bare monoclinic HfO2(-111), N atom (in C8H24N4Ta; bonded to 2 C and Ta; N-C 1.46 Å, N-Ta 1.99 Å) of the adsorbed product of the step Ta(NMe2)5 → Ta(NMe2)4* + NMe2*, coverage 0.76 per nm² / HSE06 ΔSCF on r2SCAN+rVV10 geometries (remark: its lab check passed, but had no case like this; the product may have lower forms) / BE(N 1s) relative to E_vac of the surface prior to adsorption (single-line experimental calibration) 403.85 eV